{"formula": "Ta3Ge2", "sg": "No. 127", "case": "neutral Ta vacancy (V_{Ta}) (6-fold site), calculated in a cell of 30 atoms", "xc": "r2SCAN meta-GGA", "DOS near E_F (about ±0.4 eV) [states/eV per atom]": 0.387}